First-principles data

Task: estimate the DD-PBE0 on HSE06 geometries result for a Hg-for-Ga substitution in wurtzite GaN (charge 0, spin 1/2, about Cs symmetry, nucleus: Ga with 4 N at 1.94 to 1.95 Å, 1.95 Å from the atom with the most spin) (remark: the isotropic part lacks core polarization).
Answer: Fermi contact term for ⁶⁹Ga -74.6 MHz and axial hyperfine coupling constant b of ⁶⁹Ga (with A∥ = a + 2b) 2.04 MHz

Task: estimate the PBEsol on HSE06 geometries result for a Ga vacancy adjacent to a S-for-O substitution in monoclinic Ga2O3 (charge 0, spin 1/2, on the Ga site with 4 O at a mean 1.84 Å and the O site with 3 Ga at a mean 1.87 Å, about C1 symmetry, nucleus: Ga with 3 O at 1.83 to 1.87 Å and 1 S at 2.30 Å, 2.3 Å from the atom with the most spin) (remark: a lower, rearranged state exists; the isotropic part lacks core polarization).
Answer: Fermi contact term for ⁶⁹Ga -58.7 MHz and axial hyperfine coupling constant b of ⁶⁹Ga (with A∥ = a + 2b) 3.28 MHz